Simulation summary

R-3m CdCl2(0001)/R-3m Bi2GeTe4(0001) stack
functional: r²SCAN+rVV10
work of separation: 0.185 J m⁻²
shortest film–substrate distance: 3.64 Å
interfacial dipole energy: -0.0102 eV

P2_12_12_1 BaSiO3(001)/Cmc2_1 Si2N2O(110) stack
functional: r²SCAN+rVV10
work of separation: 1.50 J m⁻²
shortest film–substrate distance: 1.66 Å
interfacial dipole energy: -1.80 eV

P4_2/mnm RuO2(110)/Pm-3m YbHg(110) stack, fit 2
functional: r²SCAN+rVV10
work of separation: 3.26 J m⁻²
shortest film–substrate distance: 2.11 Å
CPD: 2.39 eV

Fm-3m PbSe(100)/I4/mmm Ba2HfS4(001) stack
functional: r²SCAN+rVV10
work of separation: 0.470 J m⁻²
shortest film–substrate distance: 3.06 Å
interfacial dipole energy: 0.922 eV

R-3m BaTiF6(10-10) on P43212 ZnP2(001)
functional: r²SCAN+rVV10
work of separation: 0.354 J m⁻²
shortest film–substrate distance: 2.13 Å
interfacial dipole energy: -0.328 eV

Pm-3m TaIr3(110)/P6_3/mmc BN(0001) stack
functional: r²SCAN+rVV10
remark: this method failed a lab check: work of separation
work of separation: 0.818 J m⁻²

Pnma Co2Si(100)/I-42d CuAlTe2(110) stack
functional: r²SCAN+rVV10
remark: this method failed a lab check: work of separation
work of separation: 2.32 J m⁻²

P6/mmm BaAg5(10-10) on Fm-3m MgO(100)
functional: r²SCAN+rVV10
remark: this method failed a lab check: work of separation
work of separation: 0.640 J m⁻²

R-3m YOF(0001)/P-3m1 Pr2O3(0001) stack
functional: r²SCAN+rVV10
work of separation: 1.64 J m⁻²
shortest film–substrate distance: 2.36 Å
interfacial dipole energy: 1.16 eV

R-3m PtCoO2(0001) on Pm-3m LaMg(100), fit 3
functional: r²SCAN+rVV10
work of separation: 6.61 J m⁻²
shortest film–substrate distance: 2.33 Å
CPD: 2.75 eV

Fm-3m RbCl(100)/Pa-3 MgSe2(100) stack
functional: r²SCAN+rVV10
work of separation: 0.281 J m⁻²
shortest film–substrate distance: 3.35 Å
interfacial dipole energy: -1.14 eV

Fm-3m KBr(100)/R-3 Y6WO12(01-12) stack, fit 2
functional: r²SCAN+rVV10
work of separation: 0.891 J m⁻²
shortest film–substrate distance: 2.46 Å
interfacial dipole energy: 1.00 eV